Computed values

compound	space group	case	functional	remark	result
indium gallium telluride InGaTe	P3m1	-	r2SCAN	-	compression modulus 30 GPa
TiTa3Co2 intermetallic	Fmm2	-	r2SCAN	-	compression modulus 215 GPa
silver beryllium telluride Ag3BeTe4	I-42m	(213) facet	r2SCAN	perhaps lowered by a distortion	specific surface energy 0.23 J m⁻²
lead tin tantalum telluride Pb8Sn7TaTe16	Cm	-	r2SCAN+rVV10	-	shear modulus 20 GPa; E-modulus 51 GPa
tin selenide SnSe3	P21/m	-	r2SCAN+rVV10	-	particle elongation (Gibbs–Wulff construction) 1.32; flatness of the equilibrium crystal shape 1.091; fraction of the Wulff shape covered by the predominant {hkl} family 23 %; ⟨γ⟩_Wulff 0.27 J m⁻²; E_form (5 nm NP) -0.119 eV atom⁻¹; equilibrium morphology sphericity 0.91
TlAsO2	Cc	-	r2SCAN+rVV10	-	formation enthalpy -1.17 eV atom⁻¹
lithium scandium nitride LiSc32N32	P-43m	spin polarisation off	r2SCAN	-	mass per unit volume 4.28 g/cc; crystal binding energy relative to isolated atoms 6.47 eV atom⁻¹; electronic density of states at the Fermi level N(E_F) 0.056 per eV per atom
CuHg2GaSe4	I-4	-	HSE06	-	theoretical direct band gap 0.49 eV; theoretical energy gap including spin-orbit interaction 0.39 eV
MnSn(BO3)2	R-3	-	r2SCAN+U	-	compression modulus 153 GPa
iron aluminum oxide Fe9Al15O32	C2/m	-	r2SCAN	the magnetic order is undecided	maximum local moment m_max 3.48 μ_B; magnetization 0.00 T; energy change from FM to the most stable non-FM ordering -29 meV per magnetic atom
barium copper vanadium sulfide Ba2Cu3VS6	C2/c	-	r2SCAN	-	mass per unit volume 4.46 g/cc; decomposition energy ΔE_d (compound minus competing phases) 22 meV per atom; crystal binding energy relative to isolated atoms 4.43 eV atom⁻¹
niobium selenide Nb5Se2	I4/mmm	-	vdW-DF3-opt2	-	net spin moment 0.00 μ_B/atom